Within r2SCAN+D3(BJ), the (100) surface of MgCd4Se5 [I-4] (19.1 Å film) is found to have an electron affinity of 4.9 eV.
Within DFT (PBEsol), the (010) surface of InScN2 [Pmc21] (18.3 Å film) is found to have an electron affinity of 4.1 eV.
Within DFT (PBEsol), the (001) facet of B1 SrS (t_film = 12.0 Å) is found to have an electron affinity of 2.2 eV.
The (110) facet of YTaO4 [Pmn21, #31] (t_film = 9.7 Å) was studied in HSE06 hybrid DFT (remark: doubtful: the cells may differ in a second way, such as a distortion that only some of them made, so their differences needn't come from the stated change), where its electron affinity equals 2.0 eV.
A sheet of HfSnS4 [Pmc21, #26] (layer count 3) was studied in r2SCAN+D3(BJ), where its electron affinity equals 6.2 eV.
The (100) surface of ZnTiO3 [P-1] (9.9 Å film) was studied in optB86b-vdW, where its electron affinity equals 3.4 eV.
A sheet of SnSSe [C2/c, #15] (layer count 3) was studied in r2SCAN+D3(BJ), where its electron affinity equals 5.2 eV.
The (100) facet of YBO2Se [Cmc21, #36] (t_film = 5.6 Å) was studied in r2SCAN meta-GGA, where its electron affinity equals 1.9 eV.
Within r2SCAN meta-GGA, Br substituting for I in a sheet of ZrS2I2 (1 in 12) is found to have an electron affinity of 4.6 eV.
A sheet of In2SeS [Pmn21, #31] (layer count 3) was studied in rVV10, where its electron affinity equals 5.2 eV.
Within HISS, a sheet of ZrS2Br2 [P-1, #2] (1-layer) is found to have an electron affinity of 4.2 eV.
The (010) facet of Ba2Bi2O2Te3 [C2/m, #12] (t_film = 8.7 Å) was studied in optPBE-vdW, where its electron affinity equals 3.4 eV.
A sheet of WMo2Se6 was studied in DFT (PBEsol), where its electron affinity equals 3.7 eV.
Within TASK, the (010) facet of In3Al2N2P3 [Imm2, #44] (t_film = 7.7 Å) is found to have an electron affinity of 3.6 eV.
Within DFT (PBEsol), a sheet of Hf4ZrS4Se6 is found to have an electron affinity of 5.2 eV.
Within r2SCAN+rVV10, the (11-20) surface of HgZn4S2Te3 [R3m] (6.2 Å film) is found to have an electron affinity of 3.7 eV.
Ga substituting for In (site 1 of 4) in a sheet of In4Se3S (12.5% Ga) was studied in DFT (PBEsol), where its electron affinity equals 4.4 eV.
Within WC, the (110) facet of BaScTe3 [C2/m, #12] (t_film = 11.0 Å) is found to have an electron affinity of 2.7 eV.
Within DFT (PBEsol), S_Br in a sheet of CdMn2Br6 (1/24 substitution) is found to have an electron affinity of 5.5 eV.
Within DFT (PBEsol), the (11-20) facet of BaOsFeO6 [P312, #149] (t_film = 7.6 Å) is found to have an electron affinity of 5.2 eV.
Within DFT (PBEsol), the (101) facet of Cs2TeCl4I2 [I4/mmm, #139] (t_film = 6.3 Å) is found to have an electron affinity of 3.6 eV.
Within r2SCAN meta-GGA, the (100) facet of IrGeSe [P21, #4] (t_film = 11.2 Å) is found to have an electron affinity of 5.0 eV.
Within mBEEF, the (11-20) surface of InAlPSb [P3m1] (10.6 Å film) is found to have an electron affinity of 4.0 eV.
Within TM, the (010) surface of Cd2HgSeTe2 [Cmc21] (11.7 Å film) is found to have an electron affinity of 4.2 eV.
The (010) facet of Ag2TeS2Se [Cmc21, #36] (t_film = 8.4 Å) was studied in r2SCAN meta-GGA, where its electron affinity equals 4.1 eV.
Within DFT (PBEsol), the (110) facet of K3BAs2 [C2/c, #15] (t_film = 19.0 Å) is found to have an electron affinity of 1.6 eV.
Within HSE06 hybrid DFT, the (111) facet of Cs2ThI6 [Fm-3m, #225] (t_film = 6.9 Å) is found to have an electron affinity of 2.4 eV.
Within rVV10, a sheet of MnCr2O8 [P-3, #147] (1-layer) is found to have an electron affinity of 7.3 eV.
The (010) facet of Ca5As4P4 [C2/m, #12] (t_film = 6.0 Å) was studied in HSE06 hybrid DFT, where its electron affinity equals 1.9 eV.
Within SCAN+rVV10, the (10-11) surface of Sr2CN2F2 [P-3m1] (9.6 Å film) is found to have an electron affinity of 1.0 eV.
The (11-20) facet of KBS2 [R-3c, #167] (t_film = 7.8 Å) was studied in r2SCAN meta-GGA, where its electron affinity equals 1.3 eV.
The (010) facet of CdZnO2 [Cmc21, #36] (t_film = 19.0 Å) was studied in BEEF-vdW, where its electron affinity equals 5.5 eV.